Q: What does r²SCAN give for rhombohedral YScB2O6 [R-3, No. 148] ((0001) in-plane biaxial strain of +3%)?
A: The atomic volume is 11 Å³/atom.